Simulation summary

| Compound | Symmetry | Functional | Result | measured |
|---|---|---|---|---|
| hexagonal LaPt2B | P6222, No. 180 | r2SCAN meta-GGA | K0 136 GPa | - |
| orthorhombic CsErCdTe3 | Cmcm, No. 63 | r²SCAN+rVV10 | aa component of the lattice thermal conductivity tensor at room temperature (BTE with r2SCAN force constants) 1.64 W/mK; lattice thermal cond. κ_latt ∥ b (T = 300 K, r2SCAN, Boltzmann eq.) 0.46 W/mK; c-axis lattice thermal conductivity at room temperature from the Boltzmann transport equation with r2SCAN 1.19 W/mK; Λ at κ_cum/κL = 0.5 (r2SCAN phonon BTE, 300 K) 15.8 nm; average lattice thermal conductivity κL at room temperature without isotope scattering (Boltzmann transport equation, r2SCAN) 1.11 W/mK; fractional four-phonon contribution to the inverse lifetime of heat-carrying phonons at room temperature from Boltzmann transport theory at the r2SCAN level 12.0 % | - |
| MnMoN2 | Pbcm | r2SCAN meta-GGA | volume 10.0 Å^3/atom | - |
| rhombohedral Sb2TeSe2 | R3m, No. 160 | r²SCAN's bands fitted to HSE06's (with spin-orbit coupling) | band-gap energy of the bands employed, from HSE06 with spin-orbit coupling (SOC) 0.32 eV | - |
| monoclinic SrFeSbO5 | C2/c, No. 15 | harmonic phonons in HSE06 (as a correction to r²SCAN's, with PBEsol+U's Born charges) | one-dimensional root-mean-square displacement of strontium at 298 K (HSE06) 0.099 angstrom; HSE06 Sr-projected mean phonon frequency 132 1/cm | - |
| tetragonal Sr3Zr2O7(110) surface | I4/mmm, No. 139 | r2SCAN meta-GGA | surface energy σ 1.03 J m⁻² | - |
| kyanite (Al2SiO5) | P-1 | r²SCAN+rVV10 | aa component of the lattice thermal conductivity tensor at room temperature (BTE with r2SCAN force constants) 26.73 W/mK; lattice thermal cond. κ_latt ∥ b (T = 300 K, r2SCAN, Boltzmann eq.) 23.81 W/mK; c-axis lattice thermal conductivity at room temperature from the Boltzmann transport equation with r2SCAN 26.13 W/mK; Λ at κ_cum/κL = 0.5 (r2SCAN phonon BTE, 300 K) 95.9 nm; average lattice thermal conductivity κL at room temperature without isotope scattering (Boltzmann transport equation, r2SCAN) 25.57 W/mK; fractional four-phonon contribution to the inverse lifetime of heat-carrying phonons at room temperature from Boltzmann transport theory at the r2SCAN level 1.9 % | thermal conductivity 14.1 W/(m K) (kyanite, 298 K, mean over directions, natural), thermal conductivity 14.2 W/(m K) (kyanite, polycrystal, 298 K) |
| tetragonal AgCuInGaTe4 | I-4, No. 82 | Boltzmann equation in r²SCAN | Wigner coherence term as a fraction of the total lattice thermal conductivity at room temperature (r2SCAN, Boltzmann transport) 2.00 %; ratio of maximum to minimum directional lattice thermal conductivity at room temperature from the Boltzmann transport equation with the r2SCAN functional 1.07; lattice contribution to the thermal conductivity along the least conducting axis at room temperature, calculated by solving the BTE with the r²SCAN functional 3.47 W/mK; mean relative phonon linewidth at room temperature (r2SCAN) 2.1 %; avg. lattice thermal conductivity (LTC) at room temperature with the r2SCAN meta-GGA 3.64 W/mK | - |
| orthorhombic TaMoTe4 | Pmn21, No. 31 | r2SCAN meta-GGA | volume 26.9 Å^3/atom | - |
| monoclinic BaMn6O12 | C2/m, No. 12 | an independent-particle absorption spectrum (r²SCAN, shifted to HSE06's gap) | calculated absorption onset relative to the band gap 0.00 eV | - |
| cubic Ga7AlAs8 | F-43m, No. 216 | Boltzmann equation in r²SCAN | ratio of maximum to minimum directional lattice thermal conductivity at room temperature from the Boltzmann transport equation with the r2SCAN functional 1.00; lattice contribution to the thermal conductivity along the least conducting axis at room temperature, calculated by solving the BTE with the r²SCAN functional 33.46 W/mK; r2SCAN BTE mode-averaged phonon linewidth normalized by frequency at room temperature 0.40 %; avg. lattice thermal conductivity (LTC) at room temperature with the r2SCAN meta-GGA 33.5 W/mK | - |
| trigonal Mg2Ga2Se2S3 | P-3m1, No. 164 | r²SCAN+rVV10 | volume 21.3 Å^3/atom | - |
| tetragonal NdPdBi2 | P4/nmm, No. 129 | r²SCAN+rVV10 | K0 69 GPa | - |
| orthorhombic Pr3Sn5(111) surface | Cmcm, No. 63 | r2SCAN meta-GGA | electron work function 3.96 eV | - |
| cubic pyrochlore Y2Ge2O7 | - | perturbation theory (r²SCAN) | high-frequency dielectric constant used as input to AMSET 4.1 | - |
| B2 HfOs | - | Ziman's formula (on r²SCAN's electron-phonon coupling, with PBEsol's spin-orbit correction) | phonon-limited (1/ρ)(dρ/dT) at room temperature 0.363 % per K | - |